Formula	Space group	System	Method	Remark	Result
ordered PdTeSe0.5S0.5	-	Cl_Se in a sheet, 1 in 4	HSE06+D3(BJ)	doubtful: it includes the strain energy of another functional's geometry	substitution energy 0.00 eV
M-type gadolinium tantalate	#15	(110) facet, 4.8 Å film	HSEsol	-	electron affinity 1.05 eV
Ca2Pt3Sn	#166	Fe_Pt, 1 in 12	LDA	-	density of states within about 0.4 eV of the Fermi level 0.535 states/eV per atom; spin polarisation near the Fermi level -15.16 %; net spin moment of the cell 2.086 μB; largest spin moment on one atom 2.208 μB
HfPdNi	I4mm	-	PBEsol	-	formation energy -0.61 eV per atom
Ba2NiF6	#164	(0001) facet, 9.0 Å film	SOGGA	-	largest spin moment on one atom 1.641 μB
Sc4As3Se	#65	-	r²SCAN+D3(BJ)-ATM	-	density of states within about 0.4 eV of the Fermi level 0.263 states/eV per atom
MnFe3Co	#44	-	LDA	doubtful: it includes the strain energy of another functional's geometry	formation energy -0.04 eV per atom
Sn2Ge5Si5	#115	Sb_Sn, 1 in 4	HSE06	doubtful: it includes the strain energy of another functional's geometry	substitution energy 0.86 eV
La2FeIn8	#123	K_La, 1 in 8	r²SCAN	not the ground state; doubtful	net spin moment of the cell 9.358 μB
RhCoZnAl	#216	Va_Al[0], 32-atom cell	HSE12	-	density of states within about 0.4 eV of the Fermi level 0.314 states/eV per atom; spin polarisation near the Fermi level -9.98 %; net spin moment of the cell 11.83 μB; largest spin moment on one atom 2.178 μB
SrPtIn	P213	(001) surface, 10.5 Å film	HSE06	-	density of states within about 0.2 eV of the Fermi level 0.406 states/eV per atom
Ir3Rh	I4/mmm	(100) surface, 5.7 Å film	HSE06	doubtful	density of states within about 0.2 eV of the Fermi level 1.021 states/eV per atom